Relaxed structures from a DFT study of Te on Si's site at the perfect screw dislocation in Si (Fd-3m)

They can include metastable forms and reference structures, such as a clean host or a free molecule. Learned potentials proposed many of the starting structures, and made any amorphous part.

The defect in the dipole's cell (Si575Te, charge +1, net moment 1 μB), relaxed in r2SCAN:
576
Lattice="20.3435 -18.8596 1.9249 19.8426 18.8596 -1.9245 0 0 15.3992" pbc="T T T"
Si 28.882 9.829 -0.937
Si 13.284 8.963 -0.692
Si 26.649 9.084 -0.719
Si 13.279 6.608 -0.626
Si 15.505 9.766 -0.554
Si 24.412 13.011 -0.57
Si 17.762 5.872 -0.46
Si 24.428 5.929 -0.517
Si 19.973 9.038 -0.491
Si 22.193 9.845 -0.529
Si 15.507 12.123 -0.527
Si 22.19 12.203 -0.483
Si 19.979 6.682 -0.445
Si 17.723 12.93 -0.45
Si 17.79 3.52 -0.318
Si 17.706 15.286 -0.324
Si 19.916 16.102 -0.298
Si 19.857 18.454 -0.055
Si 13.571 -0.452 0.049
Si 15.736 0.364 -0.028
Si 39.069 0.384 -0.001
Si 5.6 0.442 0.078
Si 28.779 0.537 0.307
Si 24.643 -3.505 0.398
Si 13.505 -2.81 0.36
Si 5.49 2.786 0.355
Si 34.518 3.487 0.366
Si 26.863 -2.694 0.539
Si 32.305 2.646 0.543
Si 11.319 -3.698 0.646
Si 7.721 3.509 0.606
Si 11.305 -6.017 0.723
Si 7.712 5.884 0.701
Si 29.143 -6.671 0.835
Si 29.977 6.76 0.93
Si 9.926 6.652 1.048
Si 9.925 9.016 0.968
Si 30 9.099 0.969
Si 9.051 -6.674 1.051
Si 31.358 -5.9 1.176
Si 27.736 6.032 1.207
Si 12.161 9.759 1.186
Si 31.349 -3.523 1.266
Si 12.205 2.677 1.349
Si 27.641 3.715 1.342
Si 14.409 5.843 1.346
Si 25.54 9.857 1.253
Si 25.543 12.22 1.307
Si 6.765 -2.661 1.379
Si 16.633 6.639 1.439
Si 23.316 6.711 1.419
Si 16.629 8.993 1.384
Si 23.314 9.068 1.381
Si 18.847 9.803 1.432
Si 14.38 12.911 1.378
Si 4.548 -3.485 1.499
Si 33.58 -2.797 1.504
Si 14.425 3.485 1.493
Si 21.099 5.904 1.489
Si 18.842 12.158 1.469
Si 21.059 12.966 1.464
Si 10.288 -0.548 1.602
Si 18.911 2.734 1.642
Si 25.493 2.797 1.58
Si 21.12 3.548 1.625
Si 21.035 15.319 1.598
Si 33.47 -0.447 1.768
Si 23.326 -0.385 1.925
Si 2.203 0.416 1.9
Si 12.407 0.354 1.884
Si 18.988 0.385 1.907
Si 25.488 0.434 1.855
Si 35.698 0.362 1.887
Si 16.782 -0.43 1.956
Si 6.681 -0.337 2.025
Si 19.173 -16.125 2.178
Si 21.38 -15.304 2.197
Si 21.276 -3.542 2.21
Si 16.833 -2.782 2.187
Si 35.653 2.705 2.24
Si 21.352 -12.95 2.331
Si 19.088 -6.699 2.338
Si 21.307 -5.895 2.349
Si 14.621 -3.584 2.291
Si 23.485 -2.726 2.258
Si 4.367 3.575 2.281
Si 16.887 -12.215 2.373
Si 23.57 -12.147 2.406
Si 16.877 -9.857 2.425
Si 23.567 -9.79 2.439
Si 19.099 -9.055 2.38
Si 14.633 -5.938 2.423
Si 14.663 -13.014 2.473
Si 25.789 -6.629 2.513
Si 10.155 -2.77 2.514
Si 12.409 -9.077 2.635
Si 25.786 -8.984 2.576
Si 12.418 -6.73 2.636
Si 28.037 -3.497 2.581
Si 31.13 3.494 2.573
Si 28.026 -5.865 2.699
Si 8.817 2.869 2.652
Si 31.145 5.862 2.722
Si 28.79 0.56 2.822
Si 8.714 0.563 2.93
Si 28.874 9.869 2.941
Si 7.932 -5.859 3.045
Si 11.059 5.848 3.042
Si 32.508 -6.749 3.098
Si 28.884 2.867 3.108
Si 7.947 -3.492 3.157
Si 30.246 -2.775 3.215
Si 11.064 3.483 3.182
Si 13.283 6.633 3.229
Si 26.642 6.738 3.189
Si 13.277 8.995 3.161
Si 26.65 9.094 3.166
Si 24.424 5.94 3.348
Si 15.506 9.77 3.289
Si 22.189 9.839 3.32
Si 15.504 12.123 3.308
Si 24.408 13.001 3.27
Si 34.713 -3.591 3.421
Si 17.756 5.866 3.389
Si 19.974 6.676 3.403
Si 19.969 9.032 3.357
Si 22.188 12.196 3.364
Si 17.719 12.935 3.398
Si 36.926 -2.787 3.536
Si 3.4 -2.719 3.479
Si 15.563 2.698 3.476
Si 17.779 3.511 3.53
Si 24.412 3.586 3.497
Si 17.702 15.291 3.521
Si 22.216 2.767 3.585
Si 19.912 16.104 3.553
Si 26.759 -0.345 3.723
Si 3.249 -0.379 3.814
Si 36.879 -0.433 3.76
Si 15.607 0.356 3.831
Si 22.285 0.416 3.839
Si 32.493 0.36 3.824
Si 39.086 0.384 3.821
Si 19.844 18.454 3.811
Si 13.382 -0.457 3.932
Si 20.097 -0.405 3.863
Si 5.412 0.437 3.895
Si 22.502 -16.094 4.096
Si 18.031 -15.343 4.126
Si 17.951 -3.569 4.127
Si 20.161 -2.756 4.106
Si 30.38 -0.553 4.125
Si 24.633 -3.49 4.243
Si 13.492 -2.8 4.21
Si 5.481 2.795 4.204
Si 34.513 3.49 4.231
Si 18.011 -12.987 4.275
Si 24.69 -12.931 4.333
Si 20.231 -12.179 4.265
Si 20.222 -9.822 4.307
Si 22.444 -9.018 4.349
Si 15.755 -6.724 4.334
Si 22.437 -6.659 4.298
Si 17.974 -5.924 4.257
Si 13.533 -12.234 4.443
Si 15.757 -9.081 4.366
Si 24.66 -5.852 4.394
Si 26.852 -2.671 4.36
Si 32.291 2.68 4.393
Si 26.912 -12.151 4.504
Si 13.537 -9.882 4.507
Si 26.911 -9.796 4.517
Si 11.26 -3.519 4.462
Si 7.663 3.685 4.491
Si 11.265 -5.892 4.562
Si 7.671 6.004 4.567
Si 29.146 -6.688 4.688
Si 30.013 6.661 4.714
Si 29.14 -9.046 4.763
Si 9.929 9.022 4.819
Si 30.016 9.026 4.783
Si 9.043 -6.637 4.925
Si 9.923 6.665 4.894
Si 31.399 -6.027 5.01
Si 31.412 -3.708 5.078
Si 27.797 5.892 5.053
Si 12.158 9.77 5.064
Si 25.521 9.883 5.108
Si 6.775 -2.694 5.201
Si 12.215 2.649 5.228
Si 27.799 3.517 5.153
Si 14.408 5.831 5.193
Si 16.627 8.996 5.233
Si 23.306 9.072 5.236
Si 25.527 12.236 5.165
Si 14.391 12.883 5.229
Si 4.554 -3.502 5.338
Si 14.433 3.469 5.347
Si 21.09 5.908 5.342
Si 16.631 6.638 5.29
Si 23.306 6.716 5.275
Si 18.848 9.803 5.28
Si 18.844 12.16 5.315
Si 21.064 12.97 5.311
Si 33.6 -2.822 5.352
Si 8.694 0.532 5.45
Si 25.569 2.787 5.4
Si 21.044 15.327 5.443
Si 18.897 2.735 5.494
Si 21.102 3.553 5.482
Si 33.672 -0.462 5.644
Si 6.575 -0.37 5.73
Si 18.967 0.384 5.735
Si 25.681 0.442 5.667
Si 35.834 0.357 5.744
Si 16.778 -0.435 5.761
Si 23.458 -0.375 5.766
Si 2.205 0.414 5.796
Si 12.303 0.325 5.878
Si 19.169 -16.126 6.01
Si 21.381 -15.314 6.038
Si 16.825 -2.785 6.028
Si 14.615 -3.593 6.136
Si 21.287 -3.531 6.064
Si 23.503 -2.718 6.115
Si 35.683 2.698 6.076
Si 4.367 3.574 6.133
Si 21.357 -12.958 6.177
Si 16.884 -12.21 6.223
Si 19.101 -9.05 6.232
Si 19.093 -6.694 6.192
Si 21.313 -5.887 6.201
Si 14.662 -13.013 6.324
Si 23.576 -12.155 6.255
Si 16.879 -9.853 6.276
Si 23.566 -9.799 6.287
Si 14.631 -5.947 6.262
Si 25.793 -9.018 6.419
Si 12.408 -6.727 6.437
Si 25.785 -6.656 6.356
Si 28.005 -3.507 6.401
Si 8.825 2.755 6.359
Si 31.118 3.484 6.442
Si 12.404 -9.084 6.451
Si 28.01 -5.873 6.541
Si 10.164 -2.879 6.508
Si 30.355 -0.588 6.64
Si 31.137 5.854 6.575
Si 10.269 -0.574 6.783
Si 28.888 9.817 6.762
Si 7.912 -5.846 6.913
Si 30.255 -2.894 6.919
Si 11.042 5.845 6.885
Si 32.504 -6.736 6.995
Si 7.915 -3.485 7.043
Si 11.031 3.477 7.005
Si 26.65 6.729 6.978
Si 13.284 8.963 7.007
Si 26.653 9.078 6.981
Si 28.912 2.76 7.094
Si 13.279 6.608 7.074
Si 15.505 9.763 7.143
Si 24.408 13.014 7.133
Si 17.76 5.875 7.242
Si 24.435 5.929 7.184
Si 19.969 9.04 7.211
Si 22.189 9.848 7.174
Si 15.509 12.118 7.167
Si 22.186 12.206 7.219
Si 17.724 12.926 7.249
Si 34.731 -3.633 7.254
Si 3.417 -2.72 7.322
Si 15.576 2.705 7.337
Si 24.448 3.574 7.319
Si 19.976 6.684 7.258
Si 36.931 -2.798 7.392
Si 22.235 2.766 7.415
Si 17.784 3.522 7.387
Si 17.709 15.281 7.372
Si 19.918 16.1 7.4
Si 32.4 0.3 7.515
Si 36.898 -0.447 7.645
Si 22.287 0.413 7.642
Si 19.862 18.451 7.641
Si 3.377 -0.376 7.673
Si 20.081 -0.404 7.689
Si 26.662 -0.374 7.71
Si 15.734 0.364 7.673
Si 39.082 0.38 7.689
Si 13.57 -0.452 7.75
Si 5.601 0.442 7.777
Si 22.501 -16.092 7.947
Si 18.049 -15.338 7.969
Si 17.943 -3.564 7.974
Si 20.154 -2.754 7.952
Si 28.784 0.531 7.974
Si 18.018 -12.984 8.118
Si 20.236 -12.178 8.109
Si 22.437 -6.664 8.148
Si 17.967 -5.92 8.106
Si 24.642 -3.507 8.095
Si 13.504 -2.811 8.061
Si 5.49 2.786 8.053
Si 34.537 3.478 8.057
Si 24.693 -12.93 8.191
Si 20.225 -9.823 8.154
Si 15.753 -9.08 8.216
Si 22.446 -9.02 8.197
Si 15.747 -6.723 8.185
Si 24.66 -5.865 8.24
Si 26.863 -2.7 8.233
Si 32.332 2.621 8.185
Si 13.524 -12.225 8.288
Si 11.319 -3.699 8.346
Si 7.721 3.509 8.305
Si 26.907 -12.131 8.403
Si 13.524 -9.861 8.352
Si 26.908 -9.781 8.394
Si 11.306 -6.018 8.423
Si 7.712 5.883 8.401
Si 29.143 -6.678 8.533
Si 29.144 -9.04 8.614
Si 30.014 6.668 8.571
Si 30.022 9.032 8.64
Si 9.926 6.651 8.749
Si 9.925 9.014 8.668
Si 9.054 -6.682 8.755
Si 31.359 -5.915 8.875
Si 27.761 6.007 8.892
Si 12.161 9.756 8.888
Si 31.355 -3.542 8.959
Si 27.751 3.687 8.968
Si 14.407 5.844 9.046
Si 25.542 9.853 8.951
Si 25.544 12.217 9.007
Si 6.762 -2.657 9.082
Si 12.202 2.678 9.05
Si 16.63 6.643 9.141
Si 23.32 6.71 9.117
Si 16.625 8.998 9.088
Si 23.315 9.067 9.08
Si 18.844 9.805 9.134
Si 14.386 12.892 9.081
Si 4.545 -3.483 9.201
Si 33.61 -2.883 9.176
Si 25.565 2.792 9.249
Si 14.422 3.486 9.195
Si 21.101 5.903 9.189
Si 18.839 12.159 9.172
Si 21.055 12.968 9.166
Si 10.286 -0.548 9.303
Si 18.913 2.735 9.343
Si 21.124 3.547 9.325
Si 21.031 15.321 9.301
Si 33.545 -0.554 9.382
Si 25.504 0.433 9.549
Si 23.337 -0.383 9.624
Si 35.737 0.332 9.573
Si 2.206 0.416 9.599
Si 12.405 0.354 9.584
Si 18.988 0.385 9.608
Si 16.781 -0.432 9.656
Si 6.678 -0.334 9.727
Si 19.187 -16.127 9.85
Si 21.39 -15.304 9.886
Si 21.279 -3.54 9.909
Si 16.832 -2.784 9.887
Si 35.727 2.684 9.878
Si 21.353 -12.95 10.026
Si 19.089 -6.699 10.038
Si 21.308 -5.894 10.048
Si 14.62 -3.588 9.991
Si 23.49 -2.725 9.956
Si 4.368 3.575 9.98
Si 16.889 -12.217 10.067
Si 23.571 -12.147 10.104
Si 16.877 -9.859 10.122
Si 23.567 -9.79 10.138
Si 19.1 -9.055 10.079
Si 14.632 -5.943 10.121
Si 14.665 -13.021 10.156
Si 25.788 -6.631 10.212
Si 10.154 -2.771 10.213
Si 31.093 3.501 10.161
Si 12.413 -9.087 10.326
Si 25.786 -8.986 10.276
Si 12.417 -6.738 10.334
Si 28.033 -3.506 10.274
Si 28.026 -5.872 10.397
Si 8.814 2.869 10.353
Si 31.16 5.86 10.434
Si 28.81 0.554 10.491
Si 8.712 0.564 10.631
Si 28.887 9.839 10.612
Si 7.932 -5.861 10.742
Si 11.059 5.849 10.742
Si 32.508 -6.753 10.802
Si 28.889 2.853 10.822
Si 7.946 -3.493 10.857
Si 30.245 -2.798 10.908
Si 11.061 3.483 10.883
Si 13.282 6.633 10.93
Si 26.656 6.721 10.874
Si 13.277 8.995 10.864
Si 26.659 9.079 10.856
Si 24.434 5.933 11.04
Si 15.504 9.774 10.997
Si 22.189 9.839 11.018
Si 15.501 12.128 11.023
Si 24.408 13.001 10.969
Si 34.727 -3.616 11.122
Si 17.755 5.867 11.089
Si 19.974 6.676 11.102
Si 19.969 9.032 11.057
Si 22.187 12.196 11.064
Si 17.718 12.935 11.103
Si 36.934 -2.799 11.237
Si 3.396 -2.717 11.182
Si 15.562 2.697 11.175
Si 17.777 3.511 11.228
Si 24.45 3.579 11.17
Si 17.699 15.291 11.231
Si 22.241 2.766 11.271
Si 19.909 16.105 11.258
Si 26.776 -0.343 11.42
Si 32.572 0.059 11.429
Si 3.246 -0.377 11.517
Si 36.895 -0.446 11.461
Si 15.606 0.356 11.53
Si 22.291 0.416 11.536
Si 39.098 0.379 11.52
Si 19.839 18.455 11.522
Si 13.381 -0.459 11.631
Si 20.102 -0.404 11.561
Si 5.409 0.439 11.597
Si 22.503 -16.094 11.791
Si 18.084 -15.341 11.809
Si 17.952 -3.569 11.826
Si 20.163 -2.755 11.805
Si 30.372 -0.577 11.812
Si 24.637 -3.487 11.942
Si 13.491 -2.803 11.909
Si 5.476 2.797 11.906
Si 34.763 3.546 11.88
Si 18.016 -12.985 11.968
Si 24.69 -12.931 12.032
Si 20.236 -12.177 11.963
Si 20.224 -9.819 12.006
Si 22.447 -9.016 12.048
Si 15.756 -6.724 12.033
Si 22.439 -6.657 11.998
Si 17.974 -5.924 11.957
Si 13.544 -12.236 12.127
Si 15.759 -9.082 12.064
Si 24.663 -5.85 12.093
Si 26.859 -2.67 12.058
Si 26.912 -12.151 12.204
Si 13.538 -9.881 12.206
Si 26.911 -9.796 12.217
Si 11.259 -3.523 12.159
Te 32.362 2.581 12.176
Si 7.66 3.686 12.193
Si 11.265 -5.897 12.258
Si 7.671 6.004 12.267
Si 29.145 -6.689 12.39
Si 30.001 6.671 12.417
Si 29.139 -9.047 12.464
Si 9.929 9.024 12.52
Si 30.012 9.034 12.478
Si 9.048 -6.659 12.609
Si 9.923 6.666 12.594
Si 31.398 -6.029 12.713
Si 31.408 -3.71 12.785
Si 27.791 5.894 12.759
Si 12.158 9.773 12.766
Si 25.527 9.877 12.798
Si 6.773 -2.693 12.899
Si 12.214 2.648 12.927
Si 27.799 3.522 12.869
Si 14.408 5.831 12.893
Si 16.627 8.996 12.936
Si 23.31 9.068 12.93
Si 25.53 12.23 12.859
Si 14.385 12.9 12.945
Si 4.553 -3.502 13.037
Si 14.433 3.468 13.047
Si 21.093 5.906 13.037
Si 16.631 6.637 12.99
Si 23.309 6.712 12.967
Si 18.848 9.803 12.981
Si 18.845 12.16 13.018
Si 21.064 12.97 13.012
Si 33.607 -2.856 13.055
Si 25.569 2.786 13.098
Si 21.043 15.327 13.145
Si 8.693 0.533 13.151
Si 18.903 2.734 13.186
Si 21.112 3.552 13.169
Si 33.695 -0.504 13.376
Si 6.574 -0.37 13.43
Si 35.847 0.348 13.44
Si 18.968 0.383 13.432
Si 25.691 0.442 13.367
Si 16.779 -0.435 13.458
Si 23.464 -0.374 13.464
Si 2.202 0.414 13.501
Si 12.302 0.324 13.577
Si 19.183 -16.131 13.711
Si 21.39 -15.314 13.74
Si 16.825 -2.785 13.726
Si 14.615 -3.593 13.835
Si 21.29 -3.53 13.763
Si 23.507 -2.716 13.815
Si 35.712 2.688 13.812
Si 4.363 3.575 13.837
Si 21.358 -12.958 13.877
Si 16.901 -12.202 13.924
Si 19.105 -9.047 13.932
Si 19.095 -6.691 13.891
Si 21.315 -5.886 13.9
Si 14.666 -12.979 14.023
Si 23.577 -12.153 13.955
Si 16.882 -9.844 13.977
Si 23.568 -9.797 13.988
Si 14.631 -5.947 13.962
Si 12.404 -9.083 14.15
Si 25.794 -9.015 14.12
Si 12.407 -6.726 14.135
Si 25.787 -6.652 14.056
Si 28.007 -3.498 14.104
Si 8.824 2.755 14.059
Si 28.011 -5.866 14.242
Si 10.165 -2.881 14.206
Si 30.353 -0.561 14.342
Si 31.097 6.013 14.349
Si 10.268 -0.576 14.481
Si 30.869 3.728 14.549
Si 7.915 -5.855 14.6
Si 30.255 -2.873 14.621
Si 11.042 5.845 14.585
Si 32.502 -6.732 14.7
Si 7.917 -3.492 14.734
Si 11.031 3.477 14.704
Si 26.639 6.736 14.681
Si 28.768 2.794 14.9
Si 34.716 -3.608 14.992
Si 3.417 -2.72 15.022
Si 15.58 2.705 15.033
Si 24.434 3.574 15.016
Si 36.922 -2.789 15.1
Si 22.226 2.766 15.11
Si 32.395 0.334 15.204
Si 22.286 0.413 15.339
Si 3.377 -0.377 15.375
Si 20.08 -0.404 15.386
Si 26.66 -0.367 15.419
Si 36.879 -0.438 15.367
Si 22.496 -16.092 15.656
Si 18.073 -15.338 15.676
Si 17.943 -3.563 15.673
Si 20.155 -2.753 15.65
Si 18.02 -12.984 15.824
Si 20.238 -12.177 15.81
Si 22.438 -6.663 15.848
Si 17.968 -5.918 15.806
Si 24.692 -12.929 15.892
Si 20.226 -9.822 15.855
Si 15.755 -9.073 15.918
Si 22.447 -9.019 15.897
Si 15.748 -6.717 15.885
Si 24.661 -5.863 15.941
Si 13.525 -12.211 16.009
Si 26.907 -12.129 16.103
Si 13.524 -9.848 16.055
Si 26.909 -9.778 16.095
Si 29.144 -9.035 16.315
